FrCeZnSe3 in Cmcm / r2SCAN+rVV10 / electrons per atom (filled shells, Ce 5d): 1.8 / electrons per atom (filled shells, Ce 4f): 1.3 / band centre from the valence band top (filled shells, Ce 4f): -0.28 eV / electrons per atom (filled shells, Zn 3d): 10 / band centre from the valence band top (filled shells, Zn 3d): -7.67 eV / electrons per atom (filled shells, Se 4p): 4.9
Rb4AgF5 in I4 / DFT-r2SCAN / electrons per atom (filled shells, Rb 4p): 6.0 / band centre from the valence band top (filled shells, Rb 4p): -9.14 eV / electrons per atom (filled shells, Ag 4d): 10 / band centre from the valence band top (filled shells, Ag 4d): -0.94 eV / electrons per atom (filled shells, F 2p): 5.8 / band centre from the valence band top (filled shells, F 2p): -2.41 eV
KLi6IrO6 in R-3m / DFT-r2SCAN / electrons per atom (filled shells, K 3p): 5.9 / band centre from the valence band top (filled shells, K 3p): -14.18 eV / electrons per atom (filled shells, Ir 5d): 6.4 / band centre from the valence band top (filled shells, Ir 5d): -4.46 eV / electrons per atom (filled shells, O 2p): 5.2 / band centre from the valence band top (filled shells, O 2p): -3.36 eV
Mn6Zn2CN in P4/mmm / DFT-r2SCAN / electrons per atom (filled shells, Mn 3d): 5.6 / band centre from the Fermi level (filled shells, Mn 3d): -3.03 eV / electrons per atom (filled shells, Zn 3d): 10 / band centre from the Fermi level (filled shells, Zn 3d): -7.39 eV / electrons per atom (filled shells, C 2p): 3.7 / band centre from the Fermi level (filled shells, C 2p): -4.90 eV
Pr3Pt2 in R-3 / DFT-r2SCAN / electrons per atom (filled shells, Pr 5d): 2.1 / band centre from the Fermi level (filled shells, Pr 5d): -2.21 eV / electrons per atom (filled shells, Pt 5d): 9.0 / band centre from the Fermi level (filled shells, Pt 5d): -3.49 eV
La2Au4Sn3Ge in P-4m2 / DFT-r2SCAN / electrons per atom (filled shells, Sn 5s): 1.5 / band centre from the Fermi level (filled shells, Sn 5s): -7.78 eV / electrons per atom (filled shells, Sn 5p): 2.9 / band centre from the Fermi level (filled shells, Sn 5p): -3.29 eV / electrons per atom (filled shells, Ge 4s): 1.6 / band centre from the Fermi level (filled shells, Ge 4s): -8.30 eV
C21H15ClO2S in P-1 / r2SCAN+rVV10 / electrons per atom (filled shells, S 3p): 2.7 / band centre from the valence band top (filled shells, S 3p): -5.50 eV / electrons per atom (filled shells, Cl 3p): 5.1 / band centre from the valence band top (filled shells, Cl 3p): -3.56 eV
U(PO4)F2 in Pmmn / r2SCAN+rVV10 / electrons per atom (filled shells, O 2p): 4.8 / band centre from the valence band top (filled shells, O 2p): -3.95 eV / electrons per atom (filled shells, F 2p): 5.3 / band centre from the valence band top (filled shells, F 2p): -4.15 eV
ScAgSb2 in P4/nmm / DFT-r2SCAN / electrons per atom (filled shells, Sc 3d): 1.9 / band centre from the Fermi level (filled shells, Sc 3d): -1.97 eV / electrons per atom (filled shells, Ag 4d): 9.8 / band centre from the Fermi level (filled shells, Ag 4d): -4.92 eV / electrons per atom (filled shells, Sb 5s): 1.7 / band centre from the Fermi level (filled shells, Sb 5s): -9.46 eV
Pt2Ge in Pnma / DFT-r2SCAN / electrons per atom (filled shells, Pt 5d): 9.0 / band centre from the Fermi level (filled shells, Pt 5d): -3.53 eV / electrons per atom (filled shells, Ge 4s): 1.4 / band centre from the Fermi level (filled shells, Ge 4s): -9.94 eV / electrons per atom (filled shells, Ge 4p): 2.8 / band centre from the Fermi level (filled shells, Ge 4p): -5.01 eV
(HPOCl3)(AsF6) in Pnma / r2SCAN+rVV10 / electrons per atom (filled shells, P 3p): 1.4 / band centre from the valence band top (filled shells, P 3p): -4.74 eV / electrons per atom (filled shells, O 2p): 4.9 / band centre from the valence band top (filled shells, O 2p): -3.29 eV / electrons per atom (filled shells, Cl 3p): 5.1 / band centre from the valence band top (filled shells, Cl 3p): -1.51 eV
copper(II) fluoride in Cmmm / r2SCAN+U / electrons per atom (filled shells, Cu 3d): 9.1 / band centre from the valence band top (filled shells, Cu 3d): -2.62 eV / electrons per atom (filled shells, F 2p): 5.7 / band centre from the valence band top (filled shells, F 2p): -2.51 eV
NiSnBi in R-3m / r2SCAN+rVV10 / electrons per atom (filled shells, Bi 6s): 1.9 / band centre from the Fermi level (filled shells, Bi 6s): -10.89 eV / electrons per atom (filled shells, Bi 6p): 3.2 / band centre from the Fermi level (filled shells, Bi 6p): -2.89 eV
Sc4Ir3Ag in R-3m / DFT-r2SCAN / electrons per atom (filled shells, Sc 3d): 1.9 / band centre from the Fermi level (filled shells, Sc 3d): -2.64 eV / electrons per atom (filled shells, Ir 5d): 8.1 / band centre from the Fermi level (filled shells, Ir 5d): -2.87 eV / electrons per atom (filled shells, Ag 4d): 9.7 / band centre from the Fermi level (filled shells, Ag 4d): -5.66 eV
YbCoC2 in Amm2 / DFT-r2SCAN / electrons per atom (filled shells, Yb 5d): 1.9 / band centre from the Fermi level (filled shells, Yb 5d): -4.57 eV / electrons per atom (filled shells, Yb 4f): 13.5 / band centre from the Fermi level (filled shells, Yb 4f): -1.03 eV / electrons per atom (filled shells, Co 3d): 7.7 / band centre from the Fermi level (filled shells, Co 3d): -1.97 eV
Ti2V4Zn3N3 in C2/c / DFT-r2SCAN / electrons per atom (filled shells, Ti 3d): 2.8 / band centre from the Fermi level (filled shells, Ti 3d): -2.26 eV / electrons per atom (filled shells, V 3d): 3.9 / band centre from the Fermi level (filled shells, V 3d): -2.49 eV / electrons per atom (filled shells, Zn 3d): 9.9 / band centre from the Fermi level (filled shells, Zn 3d): -7.30 eV
MoNiGa in Imma / DFT-r2SCAN / electrons per atom (filled shells, Ga 4p): 2.4 / band centre from the Fermi level (filled shells, Ga 4p): -4.28 eV
Sc5Rh6Sn in Cmmm / DFT-r2SCAN / electrons per atom (filled shells, Sc 3d): 1.8 / band centre from the Fermi level (filled shells, Sc 3d): -2.85 eV / electrons per atom (filled shells, Rh 4d): 8.4 / band centre from the Fermi level (filled shells, Rh 4d): -3.00 eV / electrons per atom (filled shells, Sn 5s): 1.3 / band centre from the Fermi level (filled shells, Sn 5s): -8.81 eV
Sc5Bi2As2 in Cmce / DFT-r2SCAN / electrons per atom (filled shells, Sc 3d): 1.9 / band centre from the Fermi level (filled shells, Sc 3d): -2.23 eV / electrons per atom (filled shells, Bi 6s): 1.7 / band centre from the Fermi level (filled shells, Bi 6s): -11.39 eV / electrons per atom (filled shells, Bi 6p): 4.0 / band centre from the Fermi level (filled shells, Bi 6p): -2.89 eV
BaIrIn3 in I4mm / DFT-r2SCAN / electrons per atom (filled shells, In 5p): 2.2 / band centre from the Fermi level (filled shells, In 5p): -2.62 eV
LaZn4Ga2 in Cmmm / DFT-r2SCAN / electrons per atom (filled shells, La 5d): 2.5 / band centre from the Fermi level (filled shells, La 5d): -2.44 eV / electrons per atom (filled shells, La 4f): 0.2 / band centre from the Fermi level (filled shells, La 4f): -1.54 eV / electrons per atom (filled shells, Zn 3d): 10 / band centre from the Fermi level (filled shells, Zn 3d): -7.81 eV
Y6AgGe2 in P-62m / DFT-r2SCAN / electrons per atom (filled shells, Ge 4p): 3.3 / band centre from the Fermi level (filled shells, Ge 4p): -2.08 eV
K2CeNpN4 in P2/m / DFT-r2SCAN / electrons per atom (filled shells, K 3p): 6.0 / band centre from the valence band top (filled shells, K 3p): -14.37 eV / electrons per atom (filled shells, Ce 5d): 1.7 / band centre from the valence band top (filled shells, Ce 5d): -2.49 eV / electrons per atom (filled shells, Ce 4f): 1.0 / band centre from the valence band top (filled shells, Ce 4f): -1.16 eV
Ba5GeSb2 in Pnma / r2SCAN+rVV10 / electrons per atom (filled shells, Sb 5s): 1.8 / band centre from the valence band top (filled shells, Sb 5s): -7.97 eV / electrons per atom (filled shells, Sb 5p): 5.0 / band centre from the valence band top (filled shells, Sb 5p): -1.19 eV
ordered Sr0.5Ca1.5Ga in Pmc21 / DFT-r2SCAN / electrons per atom (filled shells, Ga 4s): 1.7 / band centre from the Fermi level (filled shells, Ga 4s): -5.64 eV / electrons per atom (filled shells, Ga 4p): 3.5 / band centre from the Fermi level (filled shells, Ga 4p): -0.89 eV
PtGeF6 in C2/m / r2SCAN+rVV10 / electrons per atom (filled shells, Pt 5d): 8.3 / band centre from the valence band top (filled shells, Pt 5d): -1.02 eV / electrons per atom (filled shells, Ge 4s): 0.5 / band centre from the valence band top (filled shells, Ge 4s): -9.76 eV / electrons per atom (filled shells, Ge 4p): 0.7 / band centre from the valence band top (filled shells, Ge 4p): -6.92 eV
Sr2Au2Al3 in C2/m / DFT-r2SCAN / electrons per atom (filled shells, Au 5d): 9.6 / band centre from the Fermi level (filled shells, Au 5d): -5.61 eV / electrons per atom (filled shells, Al 3p): 2.7 / band centre from the Fermi level (filled shells, Al 3p): -2.98 eV
La6RuI10 in P-1 / r2SCAN+rVV10 / electrons per atom (filled shells, La 5d): 2.0 / band centre from the valence band top (filled shells, La 5d): -2.86 eV / electrons per atom (filled shells, La 4f): 0.2 / band centre from the valence band top (filled shells, La 4f): -2.55 eV / electrons per atom (filled shells, Ru 4d): 7.1 / band centre from the valence band top (filled shells, Ru 4d): -2.18 eV
SrSbTeO6 in P-31c / DFT-r2SCAN / electrons per atom (filled shells, Te 5p): 1.5 / band centre from the valence band top (filled shells, Te 5p): -7.27 eV / electrons per atom (filled shells, O 2p): 4.9 / band centre from the valence band top (filled shells, O 2p): -4.65 eV
LiTaN2 in C2/c / DFT-r2SCAN / electrons per atom (filled shells, Ta 5d): 2.6 / band centre from the valence band top (filled shells, Ta 5d): -4.03 eV / electrons per atom (filled shells, N 2p): 4.3 / band centre from the valence band top (filled shells, N 2p): -2.89 eV
TaNb3Mn4 in P4/mmm / DFT-r2SCAN / electrons per atom (filled shells, Ta 5d): 4.0 / band centre from the Fermi level (filled shells, Ta 5d): -2.89 eV / electrons per atom (filled shells, Nb 4d): 4.3 / band centre from the Fermi level (filled shells, Nb 4d): -2.82 eV / electrons per atom (filled shells, Mn 3d): 5.9 / band centre from the Fermi level (filled shells, Mn 3d): -1.94 eV
Nb14VSn in P4/mmm / DFT-r2SCAN / electrons per atom (filled shells, Nb 4d): 4.3 / band centre from the Fermi level (filled shells, Nb 4d): -1.75 eV / electrons per atom (filled shells, V 3d): 3.7 / band centre from the Fermi level (filled shells, V 3d): -1.39 eV / electrons per atom (filled shells, Sn 5s): 1.2 / band centre from the Fermi level (filled shells, Sn 5s): -8.55 eV